HSE06 ΔSCF on r²SCAN geometries gives C on N's site next to Ge on Al's site in wurtzite AlN (space group P63mc) (charge 0, atom: Ge with 1 C at 1.85 Å and 3 N at 1.91 to 1.92 Å, part of the defect) (remark: such values missed their lab check) a Ge 2p BE shift referenced to the germanium-on-aluminum defect with charge +1 of -1.30 eV.

DFT-r2SCAN gives an O vacancy with 2 Cl added, near the interface between amorphous SiO2 and the amorphous InGaZnO4 beneath it (model 2) (within non-crystalline InGaZnO4, 1.2 Å from interface no. 1) (remark: one site in one model; shallow levels aren't counted; includes a wider rearrangement of the stack) a preferred charge state for a Fermi level at the valence band top of amorphous InGaZnO4 of 2 e and a stable charge state with the Fermi level at the conduction band minimum of a-InGaZnO4 of 0.00 e.

HSE06 on r²SCAN geometries predicts that a Zn atom (neighbours O at 1.96, 1.98, 2.01 and 2.07 Å; nearest metal In at 2.89 Å; 4.21 Å from the defect) at an O vacancy (charge +1; the missing O was bonded to 3 Ga; nearest metals Ga at 1.8 Å, Ga at 1.9 Å, Ga at 2.1 Å, Zn at 2.7 Å and Ga at 3.6 Å) in amorphous In-Ga-Zn oxide (In:Ga:Zn = 1:2:1) (remark: not checked against measurements; a learned potential made the glass; the isotropic part lacks core polarization; this form is never the stable one in HSE06) has an isotropic part of the ⁶⁷Zn hyperfine interaction of 12.0 MHz, a ⁶⁷Zn hyperfine tensor eigenvalue closest to zero of 11.2 MHz, an intermediate-magnitude principal value of the ⁶⁷Zn hyperfine tensor of 11.4 MHz and a ⁶⁷Zn hyperfine coupling Azz (largest-magnitude principal value) of 13.4 MHz.

ωB97M-V/SMD//B3LYP-D4 predicts that the intermediate in the aqueous cleavage of the Si-O bond of Si(OH)2-O in the ring Si(OH)2O(Si(OH)2O)2 (a cluster model of strained SiO2) by water (3 further explicit waters, in pure water, associative path; at this point: adduct) has a Wiberg bond order between the central Si and the leaving O of 0.62, an intrinsic atomic orbital partial charge on the central silicon atom of 1.87 e and an IAO charge q(O) of the leaving atom of -1.02 e.

scalar-relativistic CCSD(T) gives a free pair of neutral beryllium and chromium atoms (lowest-lying state found, unrestricted orbitals) (remark: unlike r2SCAN's) a 2M_S at R = 0.45 Å of 2, a 2M_S at R = 0.5 Å of 2, a 2M_S at R = 0.6 Å of 2, a 2M_S at R = 0.7 Å of 2, a 2M_S at R = 0.8 Å of 2 and a 2M_S at R = 0.9 Å of 2.

harmonic transition-state theory on RPBE//rev-vdW-DF2 predicts that the reaction CN* → C* + N* on Ru/Si-terminated CsCl-type RuSi(110) has a log10 of the forward rate constant in s⁻¹ at 200 °C of -15.7, a log10 of the forward rate constant in s⁻¹ at 300 °C of -10.9, a log10 of the forward rate constant in s⁻¹ at 400 °C of -7.5 and a log10 of the backward rate constant in site⁻¹ s⁻¹ at 300 °C and unit coverages of -1.9.

rev-vdW-DF2//r²SCAN+rVV10 predicts that the reaction [C6H6N]* + Hf(MeCp)2Me2 → Me* + [C6H6N]Hf(MeCp)2Me (Hf(MeCp)2Me2 = dimethylbis(methylcyclopentadienyl)hafnium) at a full inhibitor layer of aniline (bound by aniline + OH* → C6H6N* + H2O; 4.2 per nm²) on amorphous HfO2 surface bearing 6.7 OH groups per nm² (in-plane cell area 1.19 nm²) (remark: not checked against measurements; a higher saddle may lie on the way; crowded by its periodic images; from a constrained structure, not a true saddle; one patch of a glass that a learned potential made) has an Ea from the adsorbed state of 2.36 eV.

DFT-r2SCAN predicts that Br on Rh's site in Rh (space group Fm-3m) has a defect relaxation volume (216-site supercell) of 5.8 Å³, a nearest defect atom–Rh distance of 2.75 angstrom and a Bader charge of the Br defect atom of -0.18 e.

ωB97M-V//r²SCAN+rVV10 gives the reaction C4H10O3P* + H2 → BuPO3H2 + H* at a full inhibitor layer of butylphosphonic acid (bound by BuPO3H2 + OH* → PC4H10O3* + H2O; 4.5 per nm²) on hydroxylated m-ZrO2(-111) surface (4.5 bridging OH/nm²) (in-plane cell area 1.33 nm²) (remark: r2SCAN+rVV10 missed its lab check on layers' densities and losses; an unconfirmed saddle; the reference surface relaxed to a lower form; the saddle may be that of another motion) an Ea from the adsorbed state of 3.02 eV and a transition-state level, with the zero of energy at the separated reactants of 2.94 eV.

DFT (LDA) predicts that wurtzite Al0.67Sc0.33N alloyed with B at 16.7% of the cation sites (stress-free, single Al24Sc16B8N48 special quasirandom structure, collective polarization reversal through the hexagonal-BN-like intermediate) (remark: the same calculation in r2SCAN+rVV10 missed its lab check; real films switch at far lower fields) has an intrinsic switching field from the maximum slope of the energy path, forward of 28.6 MV/cm and an ideal coercive field from the steepest point of the switching energy profile, backward of 15.0 MV/cm.

harmonic transition-state theory on optB88-vdW//rev-vdW-DF2 predicts that the reaction Al(hfac)(CH3)2* → Al(hfac)(CH3)* + CH3* on Al-terminated θ-CuAl2(001) (hfac: hexafluoroacetylacetonate) (remark: the same calculation in rev-vdW-DF2 missed its lab check on barriers; the barrier may be too low, as DFT didn't follow the whole path) has a log10 of the forward rate constant in s⁻¹ at 200 °C of 6.6, a log10 of the forward rate constant in s⁻¹ at 300 °C of 7.7, a log10 of the forward rate constant in s⁻¹ at 400 °C of 8.4, a log10 of the backward rate constant in site⁻¹ s⁻¹ at 300 °C and unit coverages of 3.6 and a log10 γ at 300 °C, γ = reaction probability per gas-surface collision of 0.0.

DFT-r2SCAN gives an O atom (bonded to 2 Ga and 1 Zn; 2.98 Å from the defect) at interstitial H (charge +1; as a hydroxyl; nearest metals Ga at 2.3 Å, Ga at 2.5 Å, Zn at 2.6 Å, In at 2.7 Å and Zn at 3.2 Å) in amorphous indium gallium zinc oxide with an atomic ratio of In:Ga:Zn = 2:2:1 (remark: such values missed their lab check; a learned potential made the glass) an oxygen-17 quadrupolar coupling C_Q of 5.91 MHz and a quadrupole asymmetry parameter η of 0.24.

DFT-r2SCAN predicts that an In atom (bonded to 4 O at 2.03 to 2.09 Å) in amorphous InGaZnO4 (a-InGaZnO4) (pristine structure from quench run 5) (remark: such values missed their lab check, which had only other elements; a learned potential made the glass) has an indium-115 quadrupolar coupling C_Q of 226 MHz and a quadrupole asymmetry parameter η of 0.76.

CCSD(T)//ωB97X-D3(BJ) gives the gas-phase dissociative electron attachment e⁻ + YH2 → YH⁻ + H (remark: not checked against measurements) a thermodynamic energy threshold E_thr at 0 K of 2.18 eV.

PBEsol ΔSCF on r²SCAN+rVV10 geometries predicts that a surface Si atom (bonded to H and 3 Si, and to Al of the adsorbate; 0.6 Å below the adsorbate-free surface's top heavy atom) beside reacted AlHMe2 (split into CH4Al (on Si) and CH3 (on Si)) on bare Si(100) slab with p(2×2) dimer buckling (adsorption density 0.85 nm⁻²) (remark: its lab check passed, but had no case like this; other products may be lower) has a Si 2p3/2 binding energy (referenced to the vacuum level of the adsorbate-free surface, calibrated to one measured line) of 104.62 eV and a Si 2p3/2 BE shift from the substrate signal of 0.28 eV.

transition-state theory on optB88-vdW//r²SCAN+rVV10 gives the reaction SiH2(NEt2)2 → C8H21N2Si* + H* (by C-H scission; SiH2(NEt2)2 = bis(diethylamino)silane) at a full inhibitor layer of aniline (bound by aniline → C6H6N* + ½ H2; 2.6 per nm²) on bare Mo(110) (1.54 nm² cell, gas at 10 Pa) (remark: not checked against measurements; assumes that the H is carried off; with estimated vibrations) a log10 of the net rate per site in s⁻¹ at 150 °C, ignoring competing reactions of -24.9, a log10 of the net rate per site in s⁻¹ at 250 °C, ignoring competing reactions of -20.8 and a log10 of the net rate per site in s⁻¹ at 350 °C, ignoring competing reactions of -17.9.

transition-state theory on r²SCAN+rVV10 gives pentakis(dimethylamido)tantalum adsorbed on a full inhibitor layer of acetic acid (bound by AcOH + OH* → C2H3O2* + H2O; 0.7 per nm²) on methyl-functionalized amorphous SiO2 (model of SiOCH) with 2.8 Si-CH3/nm² and 1.4 OH/nm² (A = 1.45 nm², P = 10 Pa) (remark: not checked against measurements; one patch of a glass that a learned potential made; the slab may have a lower form; with estimated vibrations) a log10(θ) at adsorption-desorption equilibrium for the intact molecule, 250 °C, reactions ignored of -10.5.

LAK + Boltzmann transport with a constant mean free path gives Zr4CuP (space group P4/mcc) (r2SCAN structure) (remark: the same calculation in r2SCAN missed its lab check) an ordinary Hall coefficient for B ∥ a and ωcτ ≪ 1 at 295 K (RH < 0 for electrons) of 1.70 ×10⁻¹⁰ m³/C, a low-field ordinary Hall coefficient RH at 295 K for B ∥ c of 0.265 ×10⁻¹⁰ m³/C and a direction-averaged ordinary low-field Hall coefficient RH at 295 K (negative for electrons) of 1.22 ×10⁻¹⁰ m³/C.

DFT-PBEsol predicts that Cl migration by the interstitial mechanism in C (space group Fd-3m) (path: the lowest for long-range travel, charge -1) (remark: a change of spin could lower the barrier; the same calculation in r2SCAN missed its lab check) has a pressure derivative of the migration barrier, dE_m/dP of 1.2 Å³, a rate of change of the diffusion barrier with equibiaxial tensile strain in the (001) plane, lowest value over orientations of -237 meV/%, a maximum ∂Em/∂ε_biax over orientations, (001) plane, tensile strain positive of 32 meV/%, a lowest (signed) strain coefficient of the migration energy among orientations, under uniaxial tension along [110] of -156 meV/% and a maximum strain derivative of the migration barrier over orientations, uniaxial stress along [110] (tensile strain positive) of 123 meV/%.

r²SCAN+rVV10 predicts that the reaction B-C + H2 → B-H + H-C of one molecule with one B-C bond in non-crystalline SiBCN with 8 atom % H (represented by Si28B24N54C8H10) (at one 1.55 Å bond taken as typical, where the attacked boron bonds to 2 N and 1 C and the departing carbon to 2 B and 2 Si, making angles of 99°, 111° and 118° with the bond) (remark: the glass is a bond-switching model; this glass's gap and easiest reactions may be those of defects) has a ZPE correction to the energy of the unreacted molecule next to the bond (relative to the free gas and bare glass) of 0.09 eV and a change in zero-point energy on reaction (from the free molecule and the empty glass) of 0.28 eV.

DFT-r2SCAN predicts that Mg_W in O3W (space group P21/c) (remark: this charge state isn't settled) has a magnesium Bader net charge at a total defect charge of +2 of 1.77 e, a magnesium Bader net charge at a total defect charge of +1 of 1.77 e, a magnesium Bader net charge at a total defect charge of -1 of 1.78 e and a magnesium Bader net charge at a total defect charge of -4 of 1.77 e.

transition-state theory on RPBE with r²SCAN+rVV10's prefactor gives a single Ru adatom on TiN(111) with 1 ML of O occupying the sites of the next N layer (remark: the same calculation in r2SCAN+rVV10 missed its lab check on barriers; an idealized termination) a site-to-site jump frequency per path along the easiest direction at 25 °C of 160 s⁻¹, a site-to-site jump frequency per path along the easiest direction at 100 °C of 20000 s⁻¹, a site-to-site jump frequency per path along the easiest direction at 250 °C of 4.8e+06 s⁻¹ and a site-to-site jump frequency per path along the easiest direction at 400 °C of 1e+08 s⁻¹.

harmonic transition-state theory on RPBE//rev-vdW-DF2 gives bond scission in COH* yielding CO* + H* on hexagonal MoSi2(10-11) terminated by Si atoms a log10 of the forward rate constant in s⁻¹ at 200 °C of 5.9, a log10 of the forward rate constant in s⁻¹ at 300 °C of 7.1, a log10 of the forward rate constant in s⁻¹ at 400 °C of 8.0 and a log10 of the backward rate constant in site⁻¹ s⁻¹ at 300 °C and unit coverages of -3.4.

r²SCAN+rVV10//rev-vdW-DF2 predicts that the reaction Ti(C6H6)2* → Ti(cyclo[CCHCHCHCHCH])(C6H6)* + H* on Si-terminated C54-TiSi2(111) precovered with 15.4 Si per nm² (1.82 nm² cell) (remark: the same calculation in rev-vdW-DF2 missed its lab check on clean surfaces' barriers; the barrier may be too high, as the path starts above the reactants' lowest state; the layer is metastable; the barrier may be too low, as DFT didn't follow the whole path) has a transition-state level on the energy profile, with the gas-phase reactant as zero of -0.90 eV.

DFT (LDA) gives rutile-phase TiO2 containing 2 La in place of Ti and 1 vacant O site per 8 formula units (+2% biaxially strained (001) film, most favorable arrangement found, P1 structure, a ≤ b in the ideal rutile setting) (remark: the same calculation in PBEsol on the r2SCAN+rVV10 structure missed its lab check; the rutile cell is partly reconstructed) an a-axis high-frequency permittivity ε∞ of 4.99, an electronic dielectric constant ε∞ along b of 5.13 and an optical-frequency dielectric constant for E ∥ c of 5.60.

transition-state theory on r²SCAN+rVV10 gives the reaction O-[C4H12NSi]* + MoO2Cl2 → O-MoOCl2(O[C4H12NSi])* at a full inhibitor layer of bis(dimethylamino)dimethylsilane (bound by SiMe2(NMe2)2 + H* → SiC4H12N* + C2H7N; 2.0 per nm²), less one molecule per cell, on β-Si3N4(0001) with 6.0 OH and 6.0 NH per nm² (1.50 nm² cell, gas at 10 Pa) (remark: not checked against measurements; the slab has a lower form; with estimated vibrations) a log10(A / s⁻¹) for the reaction from the adsorbed state at 400 °C of 13.2 and a log k (base 10, k in s⁻¹) for the surface reaction from the adsorbed state at 400 °C of -4.5.

DFT (LDA) predicts that wurtzite-type GaN with magnesium substituted on 8.33% and silicon on 8.33% of the cation sites ((0001) film, εxx = εyy = -2%, single SQS cell (Ga40Mg4Si4N48), single ferroelectric domain) (remark: not checked against measurements) has an e33 piezoelectric coefficient of 0.62 C/m², an e31 piezoelectric coefficient of -0.67 C/m², an e15 piezoelectric coefficient of -0.45 C/m² and an e31,f of -0.83 C/m².

CCSD(T)//ωB97X-D3(BJ) predicts that gaseous MoO(Me-amd) (name: (N,N'-dimethylacetamidinato)oxomolybdenum) (remark: not checked against measurements; a ground state's spin is unsure; spin-contaminated) has an EA_adiab of 0.37 eV and an anion VDE of 0.39 eV.

B2GP-PLYP-D3(BJ)//ωB97X-D3(BJ) gives gaseous HfCp(NMe2)2 (name: (cyclopentadienyl)bis(dimethylamido)hafnium) (remark: not checked against measurements; more diffuse functions might bind the anion more; the ion is at best metastable) an EA_adiab of 0.12 eV and an anion VDE of 0.17 eV.

DFT-r2SCAN gives an O atom (neighbours Ga at 1.86 Å (which has 4 O), In at 2.07 Å (4 O), In at 2.08 Å (5 O); 1.92 Å from the defect) at an O vacancy (charge +1; the missing O was bonded to 4 In; nearest metals In at 2.2 Å, In at 2.3 Å, In at 2.3 Å, Ga at 3.3 Å and Ga at 3.6 Å) in a-InGaO (In:Ga = 1:2) (remark: a learned potential made the glass; it may ionize in a larger cell; this form is never the stable one in HSE06) a Ns↑ − Ns↓ in the atom's PAW sphere of 0.012 electrons and an α minus β p-electron population in the atom's PAW sphere of 0.037 electrons.

rev-vdW-DF2 gives C-for-S substitution in a freestanding 1T-phase HfS2 monolayer (remark: the same atoms are lower as another defect; a lower bound, as the guest's own compounds aren't counted; not checked against measurements) a charge-neutral formation energy, Hf-rich limit, C from graphite of 2.64 eV and a charge-neutral formation energy, S-rich limit, C from graphite of 5.00 eV.

CCSD(T)//ωB97X-D3(BJ) predicts that the gas-phase DEA reaction BOF + e⁻ → BO⁻ + F (remark: not checked against measurements) has a thermodynamic energy threshold E_thr at 0 K of 4.31 eV.